First-principles data

## (1 0 0)-oriented K<sub>3</sub>F<sub>2</sub>Br surface (Immm, no. 71), 6.4 Å film
r2SCAN+SOC results
ionisation energy: 4.8 eV

## Cu3Au-type VIr<sub>3</sub>, W on the vanadium site, 1 in 8
OFR2 results
remark: doubtful: it includes the strain energy of another functional's geometry
substitution energy E<sub>sub</sub>: 0.8 eV

## IrGeP (Pmn2<sub>1</sub>, no. 31), neutral Ge vacancy, 24-atom cell, from the pure elements
r2SCAN-L results
remark: doubtful: it includes the strain energy of another functional's geometry
formation enthalpy: 2.5 eV

## Hf3ZrS8 (R-3m), sheet, 2 layers
N12-SX results
electron affinity χ: 4.9 eV

## Ti<sub>3</sub>Pd<sub>4</sub> (R-3, no. 148), Co on the Pd site (8-fold site), 1 in 16
HISS results
near-Fermi-level density of states (DOS, window half-width ≈ 0.4 eV): 0.530 states/eV per atom

## AgSbS (Pnma, no. 62)
mBEEF results
hole eff. mass (directional harmonic avg.): 0.246 m₀

## (10-10)-oriented AgCrTe<sub>2</sub> surface (R-3m, no. 166), 4.5 Å film
PBEsol results
surface energy: 0.5 J/m^2

## Y<sub>2</sub>Pd<sub>4</sub>CuGa<sub>3</sub> (P-4m2, no. 115)
PBEsol results
near-Fermi-level density of states (DOS, window half-width ≈ 0.4 eV): 0.527 states/eV per atom

## (1 1 0)-oriented V<sub>2</sub>Ru<sub>2</sub>Ga surface (Cmcm, no. 63), 5.9 Å film
MACE-MPA-0 (machine-learned potential) results
surface energy: 2.5 J/m^2

## Pt<sub>9</sub>Pd<sub>2</sub>Au (P4/mmm, no. 123), Ni on the Pt site (site 3 of 4), 1 in 36
r2SCAN+rVV10 results
remark: doubtful: it includes the strain energy of another functional's geometry
substitution energy E<sub>sub</sub>: -0.1 eV

## Ba<sub>3</sub>In<sub>2</sub>As<sub>4</sub> (C2/m, no. 12), Sn on the In site, 1 in 6
HSE06 results
calculated highest occupied to lowest unoccupied eigenvalue gap: 0.000 eV

## Ca5ZnO6 (C2/m)
PBEsol results
min. optical phonon freq. at Γ (imag. as negative): 49.76 cm-1

## SC16 gallium(III) arsenide, vanadium on the Ga site, 1 in 16
r²SCAN results
net spin magnetization integrated over the cell: 2 μ_B
maximum local spin moment: 2.028 μ_B

## (0 0 1)-oriented tetragonal scheelite lutetium niobate surface, 5.4 Å film
MS1 results
electron affinity χ: 2.8 eV

## K<sub>2</sub>NiCl<sub>5</sub> (I4mm, no. 107)
r2SCAN50 results
calculated band gap E<sub>g</sub>: 2.9 eV

## Zn<sub>6</sub>SeTe<sub>5</sub> (Cm, no. 8)
PBEsol results
calculated maximum bandgap in the neighbourhood of the Fermi energy: 0.917 eV
calculated highest occupied to lowest unoccupied eigenvalue gap: 0.917 eV

## Hf4RhCu (P4/mmm)
HSE06 results
near-Fermi-level density of states (DOS, window half-width ≈ 0.2 eV): 0.473 states/eV per atom

## (11-20)-oriented CsPbBiCl<sub>6</sub> surface (P312, no. 149), 3.7 Å film
PBEsol+D3(BJ) results
ionisation energy: 6.6 eV

## MoSi<sub>7</sub>C<sub>8</sub> (I-4m2, no. 119), Ga on the Si site (site 2 of 2), 1 in 14
rev-vdW-DF2 results
near-Fermi-level density of states (DOS, window half-width ≈ 0.4 eV): 0.164 states/eV per atom
spin polarization near E<sub>F</sub>: 14.93 %
net spin magnetization integrated over the cell: 2.773 μ_B
maximum local spin moment: 1.054 μ_B

## NaLiMnIBr<sub>3</sub> (P1, no. 1)
r²SCAN results
remark: doubtful: the cell and its end members may not have kept one structure
E<sub>mix</sub> (ref. NaLiMnI<sub>4</sub> and NaLiMnBr<sub>4</sub>, both I-4): -0.224 meV atom⁻¹

## TaNO (C2/m), (001) surface, 6.4 Å film
SevenNet-l3i5 (machine-learned potential) results
surface energy: 1.1 J/m^2

## skippenite (Bi<sub>2</sub>Se<sub>2</sub>Te) (R-3m, no. 166), Si on the Se site, 1 in 14
PET-OMAD-S+D3(BJ) (machine-learned potential) results
substitution energy E<sub>sub</sub>: 1.7 eV

## Sn<sub>4</sub>Si<sub>3</sub>C (Cm, no. 8)
r²SCAN results
calculated band gap E<sub>g</sub>: 0.0 eV

## uranyl metaborate (UB<sub>2</sub>O<sub>6</sub>) (C2/c, no. 15)
r2SCAN+D3(BJ) results
average layer spacing d<sub>avg</sub>: 4.341 Å

## C54 titanium disilicide, Gd on the Ti site, 1 in 12
SevenNet-l3i5 (machine-learned potential) results
substitution energy E<sub>sub</sub>: 1.4 eV

## VCo<sub>4</sub>Ga<sub>3</sub> (I4/mmm, no. 139)
PBEsol results
near-Fermi-level density of states (DOS, window half-width ≈ 0.2 eV): 0.494 states/eV per atom
spin polarization near E<sub>F</sub>: 60.08 %
Hill-averaged shear modulus G<sub>H</sub>: 84.97 GPa
Young's modulus (Voigt–Reuss–Hill average): 224.6 GPa
c<sub>11</sub>: 347.1 GPa
c<sub>12</sub>: 108.3 GPa

## (1 0 0)-oriented In<sub>4</sub>SbSe<sub>3</sub> surface (I4/mmm, no. 139), 11.8 Å film
r²SCAN results
surface energy: 0.3 J/m^2

## Ni4Cu4AlIn5 (Amm2)
r²SCAN results
mean nearest-neighbour (NN) distance of indium for a coordination number of 14: 2.863 Å

## Ti7VMo4Co4 (Immm), close pair
HSE06 results
near-Fermi-level density of states (DOS, window half-width ≈ 0.4 eV): 0.419 states/eV per atom

## (1 0 0)-oriented LaPt<sub>2</sub>ZnSi surface (P4/nmm, no. 129), 6.3 Å film
rev-vdW-DF2 results
near-Fermi-level density of states (DOS, window half-width ≈ 0.2 eV): 0.509 states/eV per atom

## (1 1 0)-oriented CaY<sub>2</sub>Ru surface (P4/mmm, no. 123), 12.0 Å film
HISS results
remark: doubtful
near-Fermi-level density of states (DOS, window half-width ≈ 0.2 eV): 0.809 states/eV per atom

## manganese tetrachloride (MnCl<sub>4</sub>) (C2/c, no. 15), neutral native Cl interstitial, 30-atom cell
rVV10 results
remark: doubtful
calculated maximum bandgap in the neighbourhood of the Fermi energy: 0.651 eV